DFT results

AlGaInP3 (010) surface (space group Imm2), 9.9 Å thick layer
functional: HSE06@PBE
ionisation energy: 5.76 eV

A-lanthana (0001) surface, 6.0 Å thick layer
functional: PBEsol
ionisation energy: 5.63 eV